Computed values

At the PBEsol ΔSCF on r2SCAN+rVV10 geometries level, a Cl atom (in Cl4W; bonded to W, and to 2 Ru of the surface; Cl-W 2.75 Å, Cl-surface Ru 2.52 Å) of reacted WCl6 (split into Cl4W (on O and Ru) and 2 × Cl (on Ru)) on Ru(0001), with a quarter layer of O in hcp hollows (2×2) (coverage 0.99 per nm²) (remark: not checked against measurements; other products may be lower) shows a Cl 2p3/2 BE shift (after adding the work function of the surface without adsorbates, reference: Cl attached to W in WCl6 vapor) of -1.80 eV.

At the HSE06 ΔSCF on r2SCAN+rVV10 geometries level, a Cl atom (bonded to Al of the surface) of reacted SiMe2Cl2 (split into C2H6ClSi (on O) and Cl (on Al)) on bare α-Al2O3(0001) (coverage 0.73 per nm²) (remark: not checked against measurements; other products may be lower) shows a core-level Cl 2p3/2 binding-energy shift (relative to Cl bonded to Si in gaseous SiMe2Cl2) of -2.81 eV.

At the r2SCAN ΔSCF on r2SCAN+rVV10 geometries level, a Cl atom (bonded to B) of intact adsorbed BCl3 on clean (001) face of HfO2 in the monoclinic phase (adsorbed at a surface density of 0.95 × 10¹⁴ per cm²) (remark: not checked against measurements; the surface is metastable, as it has a lower form; at best metastable, as a reacted form is lower; a bond of the surface opens) shows a Cl 2p3/2 core-electron binding energy shift (ΔCEBE) relative to Cl bound to B in an isolated BCl3 molecule of -1.92 eV, an initial-state contribution to the chlorine 2p3/2 chemical shift from chlorine bonded to boron in BCl3 vapour of -0.74 eV and a final-state contribution to the Cl 2p3/2 core-level shift relative to Cl bonded to B in gas-phase BCl3 of -1.18 eV.

According to HSE06 ΔSCF on r2SCAN+rVV10 geometries, a Cl atom (bonded to Ta; Cl-Ta 2.25 Å) of intact adsorbed TaCl5 on Si0.5Ge0.5(100)-p(2×2) (clean, asymmetric-dimer model) (adsorbed at a surface density of 0.82 × 10¹⁴ per cm²) (remark: not checked against measurements; one random arrangement of the alloy; partly dissociated, with a bond stretched by over 18%; less sure, as electrons probably drifted into a level that the hole pulls down) has a core-level Cl 2p3/2 binding-energy shift relative to Cl bonded to Ta in gaseous TaCl5, a mean over 5 such atoms of -1.24 eV.